Calculated properties

Calculations on Ti<sub>2</sub>W<sub>2</sub>N<sub>3</sub> [I4/mmm, No. 139] with r2SCAN yield a DOS within ~0.4 eV of E<sub>F</sub> of 0.347 states/eV per atom.

Calculations on a S atom occupying an O lattice site (S<sub>O</sub>) in CrSnO<sub>2</sub> [R-3m, No. 166] (1 out of 14) with PBEsol yield a DOS within ~0.4 eV of E<sub>F</sub> of 0.243 states/eV per atom, an electron spin polarization in an energy window around E<sub>F</sub> of 47.17 %, a total spin magnetic moment of the cell of 20.42 Bohr magnetons and a max. atomic spin moment m<sub>s</sub> of 2.540 Bohr magnetons.

With PBEsol, we obtain for a neutral Co vacancy (next to 2 Co, 4 Fe, 4 Mn and 2 Ni) in Mn2Fe3Co2Ni3 [Pm] (30-atom cell) (remark: doubtful) a DOS within ~0.4 eV of E<sub>F</sub> of 1.184 states/eV per atom, an electron spin polarization in an energy window around E<sub>F</sub> of -4.10 %, a total spin magnetic moment of the cell of 28.95 Bohr magnetons and a max. atomic spin moment m<sub>s</sub> of 2.396 Bohr magnetons.

With r2SCAN+D3(BJ)-ATM, we obtain for a vanadium atom occupying a Sn lattice site (site 1 of 4) in ordered SnS<sub>0.75</sub>Se<sub>0.25</sub>Te [P3m1, No. 156] (1 out of 12) a DOS within ~0.4 eV of E<sub>F</sub> of 0.307 states/eV per atom.